DFT results

At the DFT-PBEsol level, Mo4S7Se (Cm) shows a hole effective mass (harmonic mean over directions) of 0.744 mₑ.

At the DFT (r2SCAN) level, Sc2InGaO6 (Cm) (+1.5% uniaxial strain along [010], other dimensions held) (remark: doubtful) shows a hole effective mass (harmonic mean over directions) of 1.650 mₑ.

According to DFT-PBE, Au3S2TaTe2 (Cmm2, #35) (-0.8% biaxial strain parallel to (010)) has a hole effective mass (harmonic mean over directions) of 0.369 mₑ.

According to GFN1-xTB (tight binding), Mo2S3Se5W2 (P3m1, #156) has a hole effective mass (harmonic mean over directions) of 0.839 mₑ.